DFT-r2SCAN gives UPTe (I4/mmm) an interband ε2 (3 eV) of 13 and an interband ε2 (5 eV) of 9.6.

r2SCAN+rVV10 gives Ba$_{2}$RhBiN (P4/mmm) an interband ε2 (0.5 eV) of 25, an interband ε2 (0.75 eV) of 15, an interband ε2 (1 eV) of 14, an interband ε2 (1.25 eV) of 7.5, an interband ε2 (1.5 eV) of 6.0 and an interband ε2 (2 eV) of 5.0.

DFT-r2SCAN gives Nb$_{4}$SnC$_{2}$Sb (P-6m2) an interband ε2 (3 eV) of 14 and an interband ε2 (5 eV) of 13.

DFT-r2SCAN gives PdCu$_{4}$Au$_{5}$ (P4/mmm) an interband ε2 (0.5 eV) of 71, an interband ε2 (0.75 eV) of 24, an interband ε2 (1 eV) of 14, an interband ε2 (1.25 eV) of 11, an interband ε2 (1.5 eV) of 9.4 and an interband ε2 (2 eV) of 9.2.